Calculated properties

Task: estimate the HSE06 on r2SCAN geometries result for an O atom (bonded to 2 Ga and 2 Zn; 2.44 Å from the defect) at interstitial H (charge -1; as H on metal; nearest metals Zn at 1.7 Å, Ga at 1.8 Å, Zn at 2.7 Å, Ga at 2.9 Å and Zn at 3.0 Å) in amorphous InGaZnO<sub>4</sub> (remark: such values missed their lab check; a learned potential made the glass; usually not the lowest form at this charge; the sign means little, as η is near 1).
Answer: quadrupole coupling C_Q of ¹⁷O -2.88 MHz